First-principles data

r²SCAN with spin–orbit coupling gives orthorhombic Lu2Ni2Al (space group Immm) (r2SCAN structure, axes a < b < c) a ballistic conductance per unit area across the (001) plane of 0.513 ×10¹⁵ S/m², a ballistic conductance per unit area across the (100) plane of 0.663 ×10¹⁵ S/m², a ballistic conductance per unit area across the (010) plane of 0.344 ×10¹⁵ S/m², a ballistic conductance per unit area across the (110) plane of 0.585 ×10¹⁵ S/m², a ballistic conductance per unit area across the (101) plane of 0.675 ×10¹⁵ S/m² and a ballistic conductance per unit area across the (011) plane of 0.406 ×10¹⁵ S/m².